Calculated properties

formula; space group; case; method; E_surf [J m⁻²]
GaAl2P3; Imm2, no. 44; (100) facet, film 3.9 angstroms in thickness; PET-OMAD-S+D3(BJ) (machine-learned potential); 1.06
CdHgZnS3; Cm, no. 8; (010) facet, film 8.1 angstroms in thickness; Stillinger-Weber (force field); 0.90